Relaxed structures from a DFT study of Cu on Ti's site in TiO2 (P42/mnm)

They can include metastable forms and reference structures, such as a clean host or a free molecule. Learned potentials proposed many of the starting structures, and made any amorphous part.

A periodic cell (CuO96Ti47, net moment 3 μB), relaxed in HSE06:
144
Lattice="0 9.1924 8.8595 9.1924 0 -8.8595 0 9.1924 -8.8595" pbc="T T T"
O 7.788 7.789 -14.757
Ti 9.129 9.196 -14.794
Ti 6.942 6.887 -13.319
O 8.309 10.082 -13.288
Ti 9.121 4.522 -11.813
O 7.782 7.779 -11.816
Ti 4.577 9.172 -11.805
O 6.003 10.595 -11.809
O 7.79 12.383 -11.809
Ti 9.17 13.754 -11.808
Ti 6.905 6.945 -10.37
O 8.301 5.486 -10.339
O 5.488 8.29 -10.343
O 3.709 10.081 -10.339
O 8.298 10.084 -10.342
Ti 6.901 11.438 -10.343
O 5.488 12.895 -10.339
O 8.302 14.675 -10.34
O 7.784 3.185 -8.859
O 6.004 5.99 -8.856
O 3.181 7.783 -8.874
O 7.786 7.785 -8.867
Ti 4.592 9.249 -8.858
O 1.398 10.582 -8.866
O 5.997 10.594 -8.873
O 7.79 12.384 -8.865
Ti 4.591 13.694 -8.873
Ti 9.149 13.803 -8.862
Cu 9.167 0.016 -8.847
Ti 4.665 4.502 -8.83
Ti 6.979 2.325 -7.379
O 5.491 3.698 -7.371
O 3.712 5.472 -7.386
O 8.303 5.49 -7.389
Ti 6.852 6.862 -7.418
Ti 2.238 6.982 -7.414
O 0.899 8.29 -7.35
O 5.489 8.294 -7.389
O 3.699 10.075 -7.391
O 8.293 10.084 -7.395
Ti 2.226 11.417 -7.414
Ti 6.908 11.536 -7.364
O 5.483 12.897 -7.399
O 8.304 14.68 -7.39
Ti 6.858 16.04 -7.421
O 8.282 0.913 -7.348
Ti 9.18 9.195 -6.014
O 5.997 1.405 -5.895
O 3.192 3.187 -5.895
O 7.783 3.195 -5.899
Ti 4.509 4.65 -5.936
O 1.404 5.994 -5.905
O 6.008 6.003 -5.9
O 3.198 7.784 -5.913
O 7.793 7.789 -5.906
Ti 4.581 9.118 -5.905
O 1.408 10.599 -5.907
O 5.993 10.608 -5.916
O 3.194 12.387 -5.907
O 7.776 12.389 -5.921
Ti 4.513 13.846 -5.911
O 6 15.192 -5.915
Ti 6.951 6.878 -4.473
O 8.277 10.109 -4.467
Ti 2.364 11.491 -4.47
Ti 2.371 2.301 -4.447
Ti 6.828 2.354 -4.436
O 5.492 3.703 -4.416
O 3.7 5.491 -4.43
O 8.303 5.493 -4.428
Ti 2.237 6.869 -4.42
O 0.897 8.295 -4.431
O 5.496 8.301 -4.433
O 3.702 10.081 -4.438
Ti 6.785 11.487 -4.449
O 0.899 12.902 -4.43
O 5.486 12.897 -4.441
O 3.713 14.677 -4.426
O 8.298 14.678 -4.437
O 5.484 17.484 -4.43
O 3.171 3.177 -2.959
Ti 4.673 4.672 -2.958
O 1.412 6.004 -2.956
O 6.002 6.007 -2.961
O 3.194 7.785 -2.956
Ti 4.569 9.141 -2.951
Ti 0.058 9.251 -3.017
Ti 9.094 9.331 -3.05
O 1.408 10.596 -2.953
O 5.995 10.6 -2.967
O 3.2 12.378 -2.956
O 7.783 12.386 -2.962
Ti 4.667 13.808 -2.985
O 6.003 15.18 -2.953
O 7.826 7.795 -2.941
O 1.399 15.21 -2.94
O 3.176 16.986 -2.937
Ti 2.268 2.332 -1.511
O 0.887 3.697 -1.485
O 3.705 5.487 -1.481
Ti 2.311 6.84 -1.481
Ti 6.924 6.972 -1.465
O 0.895 8.295 -1.479
O 5.494 8.304 -1.487
O 3.705 10.083 -1.479
O 8.279 10.096 -1.51
Ti 6.904 11.434 -1.456
Ti 2.321 11.543 -1.504
O 0.902 12.897 -1.483
O 5.498 12.883 -1.481
O 3.727 14.654 -1.48
Ti 2.425 15.932 -1.463
O 0.899 17.482 -1.461
Ti 0.011 9.157 -0.078
O 3.183 3.183 -0.005
Ti 0.005 4.667 0.003
O 1.406 5.997 -0.006
O 6.011 6.012 -0.002
O 3.194 7.786 0.003
O 7.795 7.787 -0.013
Ti 4.581 9.246 0.007
O 1.403 10.593 -0.002
O 6.001 10.595 0
O 3.198 12.375 -0.006
O 1.406 15.196 -0.013
O 0.89 3.701 1.476
O 3.696 5.494 1.47
Ti 2.366 6.943 1.487
O 0.893 8.297 1.462
O 5.491 8.302 1.478
O 3.705 10.085 1.471
Ti 2.243 11.445 1.45
O 0.896 12.892 1.473
O 1.402 10.591 2.941
Ti 0.077 4.604 2.954
O 1.402 6.006 2.96
O 3.184 7.79 2.952
Ti 4.667 9.192 2.955
Ti 0.042 13.764 2.958
O 0.881 8.314 4.422
O 3.702 10.081 4.432
O 0.883 12.883 4.425
Ti 2.195 6.975 4.456
O 1.395 10.558 5.926

A periodic cell (CuO96Ti47, charge -1, net moment 2 μB), relaxed in HSE06:
144
Lattice="0 9.1924 8.8595 9.1924 0 -8.8595 0 9.1924 -8.8595" pbc="T T T"
O 7.786 7.789 -14.758
Ti 9.128 9.23 -14.821
O 8.304 10.086 -13.288
Ti 9.137 4.54 -11.798
O 7.784 7.785 -11.813
Ti 4.536 9.138 -11.803
O 6.008 10.602 -11.814
O 7.791 12.385 -11.812
Ti 9.164 13.768 -11.802
Ti 6.898 6.94 -10.37
O 8.3 5.489 -10.34
O 5.488 8.299 -10.341
O 3.703 10.082 -10.342
O 8.295 10.086 -10.334
Ti 6.933 11.416 -10.342
O 5.487 12.899 -10.336
O 8.304 14.683 -10.343
O 7.782 3.188 -8.864
O 6 6.004 -8.859
O 3.181 7.789 -8.863
O 7.786 7.787 -8.866
O 5.997 10.595 -8.865
O 7.791 12.387 -8.86
Ti 4.621 13.722 -8.873
Ti 4.603 9.241 -8.848
Ti 9.153 13.794 -8.843
O 8.28 0.914 -7.353
Ti 6.922 2.366 -7.393
O 5.486 3.705 -7.385
O 3.7 5.486 -7.381
O 8.299 5.491 -7.392
Ti 6.847 6.844 -7.417
Ti 2.257 6.974 -7.392
O 5.486 8.3 -7.388
O 3.701 10.082 -7.389
O 8.293 10.087 -7.383
Ti 2.231 11.428 -7.413
Ti 6.954 11.475 -7.36
O 5.483 12.898 -7.388
O 8.301 14.682 -7.387
Ti 6.869 16.072 -7.429
O 0.902 8.29 -7.35
O 5.994 1.408 -5.9
O 3.191 3.192 -5.906
O 7.786 3.202 -5.909
Ti 4.534 4.632 -5.948
O 1.401 5.999 -5.9
O 6.001 6.003 -5.912
O 3.196 7.791 -5.908
O 7.789 7.787 -5.906
Ti 4.583 9.139 -5.899
Ti 9.155 9.208 -5.87
O 1.407 10.601 -5.908
O 6 10.602 -5.91
O 3.194 12.385 -5.901
O 7.786 12.386 -5.915
Ti 4.566 13.811 -5.938
O 6.002 15.194 -5.907
Ti 6.94 6.904 -4.46
Ti 2.361 11.51 -4.461
Ti 6.931 16.082 -4.469
O 3.705 0.895 -4.432
Ti 2.36 2.324 -4.433
Ti 6.831 2.31 -4.415
O 5.494 3.701 -4.425
O 3.703 5.49 -4.433
O 8.299 5.49 -4.433
Ti 2.239 6.869 -4.414
O 0.899 8.294 -4.42
O 5.488 8.299 -4.435
O 3.703 10.085 -4.434
O 8.301 10.085 -4.44
Ti 6.811 11.487 -4.43
O 0.891 12.897 -4.437
O 5.49 12.893 -4.428
O 3.699 14.686 -4.435
O 8.297 14.68 -4.433
Ti 2.269 16.045 -4.425
O 5.487 17.493 -4.436
O 3.185 3.186 -2.958
Ti 4.673 4.654 -2.968
O 1.412 6.002 -2.953
O 6.001 6.001 -2.958
O 3.197 7.787 -2.952
O 7.785 7.786 -2.964
Ti 0.053 9.218 -3.003
O 5.995 10.599 -2.962
O 3.186 12.381 -2.957
O 7.787 12.388 -2.959
O 1.405 15.188 -2.963
O 5.999 15.194 -2.955
O 3.196 16.981 -2.961
Ti 4.571 9.162 -2.943
O 1.404 10.596 -2.949
Ti 4.637 13.824 -2.941
Ti 2.294 2.329 -1.488
O 0.889 3.702 -1.484
O 3.704 5.492 -1.479
Ti 2.337 6.849 -1.476
Ti 6.933 6.969 -1.482
O 0.895 8.297 -1.473
O 5.493 8.307 -1.485
O 3.703 10.084 -1.479
O 8.283 10.096 -1.513
Ti 6.938 11.422 -1.459
Ti 2.285 11.524 -1.5
O 0.892 12.895 -1.481
O 5.481 12.902 -1.482
O 3.702 14.679 -1.482
O 0.905 17.472 -1.515
Ti 2.253 16.093 -1.445
O 1.401 1.404 -0.004
O 3.184 3.185 -0.007
Ti 0.026 4.668 0.009
O 1.405 5.995 -0.009
O 6.008 6.009 0
O 3.198 7.787 -0.001
O 7.784 7.788 -0.004
Ti 0.023 9.12 -0.016
Ti 4.587 9.237 0.009
Cu 9.19 9.191 -0.004
O 1.402 10.597 -0.001
O 5.999 10.598 -0.004
O 3.187 12.383 -0.007
Ti 4.567 13.747 -0.031
O 1.401 15.198 -0.002
O 0.889 3.704 1.475
O 3.703 5.49 1.478
Ti 2.338 6.954 1.5
O 0.897 8.295 1.464
O 5.49 8.306 1.477
O 3.702 10.087 1.468
Ti 2.246 11.438 1.467
O 0.89 12.896 1.473
O 3.19 7.789 2.946
O 1.406 10.597 2.942
Ti 0.024 4.57 2.963
O 1.404 6.003 2.951
Ti 4.653 9.201 2.967
Ti 0.024 13.771 2.966
O 0.894 8.3 4.425
O 0.891 12.896 4.424
Ti 0.062 9.222 5.928
O 1.406 10.598 5.899

A periodic cell (CuO96Ti47, charge -2, net moment 1 μB), relaxed in HSE06:
144
Lattice="0 9.1924 8.8595 9.1924 0 -8.8595 0 9.1924 -8.8595" pbc="T T T"
O 7.778 7.778 -14.767
Ti 9.1 9.235 -14.817
O 8.299 5.49 -13.289
O 5.492 8.307 -13.297
O 8.292 10.087 -13.275
O 7.788 7.789 -11.8
Ti 4.569 9.164 -11.808
O 5.999 10.599 -11.809
O 7.78 12.381 -11.81
Ti 6.931 6.937 -10.353
Ti 6.945 11.417 -10.358
O 8.299 5.491 -10.334
O 5.49 8.304 -10.332
O 3.704 10.082 -10.344
O 8.294 10.093 -10.327
O 5.48 12.899 -10.345
O 8.299 14.677 -10.343
Cu 9.191 0.005 -8.86
O 7.791 3.189 -8.857
Ti 9.16 4.596 -8.859
Ti 4.66 4.661 -8.86
O 6 6.005 -8.861
O 3.181 7.798 -8.865
O 7.785 7.789 -8.86
Ti 4.602 9.206 -8.855
O 5.993 10.596 -8.859
O 7.786 12.391 -8.859
Ti 4.64 13.761 -8.853
Ti 9.151 13.752 -8.859
Ti 6.85 2.271 -7.399
O 5.48 3.716 -7.38
O 3.705 5.495 -7.382
O 8.298 5.493 -7.39
Ti 6.929 6.942 -7.368
Ti 2.199 7.001 -7.393
O 0.895 8.302 -7.351
O 5.486 8.304 -7.386
O 3.707 10.087 -7.382
O 8.294 10.095 -7.389
Ti 6.934 11.439 -7.375
Ti 2.279 11.489 -7.415
O 5.487 12.895 -7.379
O 8.295 14.676 -7.383
Ti 6.903 16.104 -7.41
O 8.228 0.961 -7.257
O 5.959 1.424 -5.892
O 3.187 3.195 -5.913
O 7.767 3.229 -5.885
Ti 9.148 4.55 -5.902
Ti 4.54 4.648 -5.948
O 1.393 6.005 -5.908
O 6 6.007 -5.907
O 3.188 7.799 -5.901
O 7.786 7.79 -5.921
Ti 4.612 9.221 -5.9
O 1.411 10.604 -5.901
O 5.996 10.597 -5.912
O 3.2 12.391 -5.885
O 7.782 12.382 -5.91
Ti 4.555 13.759 -5.92
O 5.992 15.183 -5.885
Ti 9.18 9.208 -5.843
O 8.297 10.09 -4.455
Ti 6.851 16.033 -4.457
Ti 6.86 2.36 -4.403
O 0.891 3.71 -4.433
O 5.485 3.704 -4.425
O 3.692 5.502 -4.44
O 8.302 5.496 -4.424
Ti 6.847 6.846 -4.405
Ti 2.352 6.95 -4.416
O 0.896 8.298 -4.407
O 5.486 8.304 -4.432
O 3.705 10.088 -4.429
Ti 2.272 11.462 -4.445
Ti 6.934 11.555 -4.44
O 0.883 12.89 -4.435
O 5.498 12.888 -4.421
O 3.7 14.683 -4.434
Ti 2.368 16.059 -4.444
O 3.196 3.203 -2.976
Ti 0.028 4.607 -2.957
O 5.987 5.995 -2.977
O 3.188 7.785 -2.952
O 7.774 7.783 -2.955
Ti 0.024 9.168 -3.008
O 1.406 10.601 -2.951
O 6 10.591 -2.954
O 7.794 12.385 -2.96
Ti 0.039 13.832 -2.955
O 1.42 15.158 -2.971
O 6.002 15.197 -2.954
O 3.226 16.966 -2.976
Ti 4.577 4.546 -2.947
O 1.402 5.999 -2.95
Ti 4.654 9.241 -2.946
O 3.19 12.384 -2.949
Ti 4.629 13.748 -2.909
O 0.955 17.429 -1.606
O 0.89 3.71 -1.481
O 3.692 5.494 -1.484
Ti 2.318 6.844 -1.479
Ti 6.901 6.908 -1.45
O 0.896 8.299 -1.469
O 5.48 8.3 -1.48
O 3.705 10.088 -1.475
O 8.294 10.093 -1.51
Ti 6.984 11.398 -1.464
Ti 2.322 11.525 -1.481
O 0.891 12.897 -1.472
O 5.489 12.903 -1.479
O 3.712 14.678 -1.483
Ti 2.278 16.078 -1.45
Ti 2.283 2.293 -1.446
O 1.473 1.478 -0.001
O 3.21 3.214 -0.001
O 1.404 5.993 -0.002
O 5.974 5.979 -0.002
O 7.713 7.718 -0.001
O 3.198 7.787 -0.005
Ti 4.528 9.148 0.003
Ti 0.089 9.197 -0.003
O 1.403 10.597 -0.001
O 6.01 10.597 0.001
O 3.182 12.379 -0.001
O 1.397 15.208 -0.004
O 0.883 3.706 1.484
O 3.698 5.486 1.487
Ti 2.256 6.864 1.506
O 0.899 8.294 1.463
O 5.48 8.303 1.483
O 3.699 10.086 1.47
Ti 2.327 11.524 1.48
O 0.892 12.902 1.472
O 1.406 6.002 2.948
O 3.189 7.784 2.949
O 1.406 10.601 2.948
Ti 4.623 9.211 2.958
Ti 0.055 13.85 2.951
O 0.892 8.296 4.416
O 3.693 10.08 4.434
Ti 2.278 11.456 4.445
O 1.408 10.609 5.899
Ti 0.025 9.115 5.957

A periodic cell (CuO96Ti47, charge -2, net moment 1 μB), relaxed in HSE06:
144
Lattice="0 9.1924 8.8595 9.1924 0 -8.8595 0 9.1924 -8.8595" pbc="T T T"
O 7.785 7.774 -14.76
Ti 9.169 9.269 -14.817
Ti 6.917 6.927 -13.305
O 5.5 8.302 -13.295
O 8.3 10.087 -13.277
Ti 9.143 4.535 -11.81
O 7.787 7.782 -11.81
Ti 4.561 9.161 -11.817
O 6.006 10.599 -11.809
O 7.789 12.381 -11.808
Ti 6.944 11.504 -10.366
O 8.301 5.481 -10.334
Ti 6.868 6.856 -10.34
O 5.494 8.297 -10.33
O 3.713 10.08 -10.343
O 8.294 10.09 -10.322
O 5.494 12.898 -10.347
O 8.309 14.677 -10.345
O 7.795 3.174 -8.857
O 6.011 6.004 -8.86
O 3.183 7.786 -8.862
O 7.79 7.786 -8.86
Ti 4.665 9.232 -8.864
Ti 9.107 9.183 -8.854
O 5.995 10.596 -8.856
O 1.48 10.665 -8.86
O 3.219 12.404 -8.859
O 7.789 12.391 -8.859
O 5.983 15.169 -8.859
O 7.72 16.905 -8.86
Ti 6.919 2.307 -7.41
O 5.482 3.705 -7.379
O 3.705 5.48 -7.381
O 8.302 5.487 -7.389
Ti 6.871 6.858 -7.379
Ti 2.208 6.987 -7.395
O 0.898 8.29 -7.351
O 5.488 8.295 -7.386
O 3.713 10.084 -7.381
O 8.297 10.083 -7.392
Ti 2.293 11.475 -7.411
Ti 6.868 11.544 -7.381
O 5.5 12.889 -7.377
O 8.303 14.673 -7.38
Ti 6.911 16.089 -7.414
O 8.238 0.954 -7.255
Ti 4.566 4.632 -5.953
O 5.967 1.417 -5.884
O 3.191 3.186 -5.907
O 7.773 3.225 -5.891
Ti 9.151 4.55 -5.906
O 1.399 5.997 -5.901
O 6.003 5.998 -5.913
O 3.193 7.792 -5.907
O 7.787 7.782 -5.91
Ti 4.538 9.143 -5.914
Ti 9.164 9.218 -5.855
O 1.419 10.6 -5.907
O 6.005 10.599 -5.909
O 3.205 12.388 -5.885
O 7.791 12.385 -5.911
Ti 4.611 13.843 -5.912
Ti 9.167 13.778 -5.902
O 5.997 15.18 -5.886
O 8.297 10.085 -4.453
Ti 2.344 11.539 -4.456
Ti 2.319 16.021 -4.457
Ti 2.343 2.348 -4.405
Ti 6.824 2.313 -4.414
O 5.493 3.699 -4.427
O 3.695 5.495 -4.44
O 8.309 5.493 -4.425
Ti 2.268 6.82 -4.42
Ti 6.919 6.922 -4.414
O 0.896 8.294 -4.407
O 5.488 8.295 -4.432
O 3.707 10.08 -4.429
Ti 6.84 11.438 -4.446
O 0.891 12.887 -4.437
O 5.5 12.882 -4.421
O 3.707 14.679 -4.436
O 8.302 14.674 -4.428
O 3.201 3.2 -2.977
O 1.412 6 -2.952
O 5.994 5.992 -2.976
O 7.781 7.779 -2.96
Ti 0.02 9.168 -3.018
Ti 4.585 9.169 -2.961
O 6.005 10.584 -2.96
O 3.193 12.376 -2.954
O 7.8 12.379 -2.953
Ti 0.036 13.828 -2.957
O 1.425 15.153 -2.976
O 3.233 16.959 -2.969
Ti 4.645 4.614 -2.94
O 3.197 7.786 -2.949
O 1.407 10.593 -2.94
Ti 4.652 13.737 -2.913
O 6.006 15.188 -2.947
O 0.964 17.421 -1.605
Ti 2.291 2.277 -1.451
O 0.898 3.708 -1.478
O 3.707 5.488 -1.482
Ti 2.269 6.947 -1.487
O 0.9 8.288 -1.473
O 5.487 8.296 -1.479
O 3.707 10.079 -1.475
O 8.299 10.081 -1.51
Ti 2.264 11.44 -1.493
Ti 6.999 11.388 -1.468
O 0.894 12.89 -1.471
O 5.487 12.889 -1.479
O 3.713 14.667 -1.481
Ti 2.337 16.107 -1.459
Ti 6.913 6.895 -1.446
Ti 0.051 4.637 -0.001
Ti 4.555 4.622 -0.012
O 1.407 5.993 -0.002
O 3.201 7.787 -0.003
Ti 4.601 9.185 -0.005
O 1.408 10.594 -0.001
O 6.011 10.585 0.003
O 3.193 12.378 0
Ti 4.533 13.722 -0.001
Ti 0.029 13.782 -0.001
O 1.401 15.194 -0.004
Cu 0.002 18.378 -0.001
O 0.894 3.706 1.482
O 3.712 5.485 1.484
Ti 2.257 6.97 1.497
O 0.9 8.29 1.465
O 5.489 8.301 1.483
O 3.703 10.08 1.471
Ti 2.262 11.445 1.492
O 0.894 12.892 1.473
O 1.412 6.003 2.949
O 3.194 7.785 2.948
Ti 4.622 9.218 2.949
O 1.405 10.594 2.94
O 0.901 8.295 4.415
O 3.701 10.076 4.436
O 0.894 12.893 4.428
O 1.415 10.605 5.906
Ti 0.092 9.148 5.956
